First-principles data

Calculations on CoTe$_2$ in P6$_3$/mmc with rev-vdW-DF2 yield a density of 7.519 g/cc, a mean NN distance of 2.570 Å, an a-axis length of 3.621 Å, a lattice constant c of 12.22 Å and a minimum pair distance r$_{min}$ around Co sites of 2.570 Å. As measured, CoTe2 (marcasite, Pnnm) has a density of 8 g/cm³ (from X-ray cell).

With PBE, we obtain for ScGaN$_2$ in C2/m a density of 5.505 g/cc, a mean NN distance of 2.103 Å, an a-axis length of 5.299 Å, a unit-cell edge length b of 9.549 Å, a lattice constant c of 5.332 Å and a β (conventional cell) of 106.8 deg.